Formula	Symmetry	Case	Theory	Remark	ΔEb for hole capture, q = 0 (classical, from potential energy curves along the configuration coordinate) [eV]	Marcus-theory energy barrier to hole capture, initial charge 0 [eV]
beta-silicon nitride	P6₃/m	Si-site Mg adjacent to Si-site Ti, total spin moment of 1 μB in the +1 charge state and 0 μB in the 0 charge state	r2SCAN meta-GGA	the spin is unsure; one charge would lose its carrier to a band; depends on the cell's size; such barriers missed their lab check, and real ones can be far lower	0.14	0.14